Calculated properties

LaPt2Ge2 (space group P21/c), (10-2) surface
functional: r²SCAN
surface energy: 1.24 J/m²

Sr4PI5 (space group C2/m)
functional: r²SCAN
bulk modulus: 17 GPa

triclinic Ca8 Co7 La8 Nb8 Ni1 O48 (space group P1)
functional: r2SCAN+U
energy of formation: -3.04 eV per atom

MgGaGeN3 (space group Cc)
functional: r²SCAN
density: 4.97 g/cm³
energy above competing phases: 10 meV/atom
cohesive energy: 4.50 eV/atom

Ti3Al7 (space group C2/m), (510) surface
functional: r²SCAN
surface energy: 1.51 J/m²

orthorhombic Hf1 Sb1 Zr1 (space group Pnma)
functional: r²SCAN
volume: 22.3 Å³ per atom

trigonal Ca1 Cu18 P18 Sr17 (space group P-3m1)
functional: HSE
energy of formation: -0.94 eV per atom

monoclinic In3 Mo1 O7 (space group P21)
functional: r2SCAN+U
energy of formation: -1.88 eV per atom